DFT results

At the HSE level, LuCuSe2 [No. 156] shows a calculated least direct gap of 2.40 eV.
According to HSE, BaSrPb2O6 [Pmn21] has a calculated least direct gap of 1.04 eV.